DFT results

Within r2SCAN, TlMnZrS3 [Cmcm] is found to have a plasma energy of 2.09 eV, a vF,rms of 3.89 ×10⁵ m/s, an interconnect figure of merit ρλ of 46.5 ×10⁻¹⁶ Ω m², a plasma frequency along the direction where it is lowest of 0.30 eV, a maximum plasma energy ħω_p of 2.99 eV and a product of resistivity and electron mean free path along the most favourable axis of 24.4 ×10⁻¹⁶ Ω m².
Within r2SCAN, Zr2BS MAX phase is found to have a plasma energy of 4.08 eV, a vF,rms of 5.19 ×10⁵ m/s, an interconnect figure of merit ρλ of 15.5 ×10⁻¹⁶ Ω m², a plasma frequency along the direction where it is lowest of 1.67 eV, a maximum plasma energy ħω_p of 4.86 eV and a product of resistivity and electron mean free path along the most favourable axis of 10.9 ×10⁻¹⁶ Ω m².
Sr2Pd2Cu [Immm, orthorhombic] was studied in r2SCAN, where its plasma energy equals 4.21 eV, its vF,rms equals 7.08 ×10⁵ m/s, its interconnect figure of merit ρλ equals 19.9 ×10⁻¹⁶ Ω m², its plasma frequency along the direction where it is lowest equals 3.59 eV, its maximum plasma energy ħω_p equals 4.53 eV and its product of resistivity and electron mean free path along the most favourable axis equals 16.9 ×10⁻¹⁶ Ω m².
Within r2SCAN, Ti4AlC3 [P63/mmc, hexagonal] is found to have a plasma energy of 3.02 eV, a vF,rms of 4.35 ×10⁵ m/s, an interconnect figure of merit ρλ of 23.8 ×10⁻¹⁶ Ω m², a plasma frequency along the direction where it is lowest of 1.74 eV, a maximum plasma energy ħω_p of 3.49 eV and a product of resistivity and electron mean free path along the most favourable axis of 18.0 ×10⁻¹⁶ Ω m².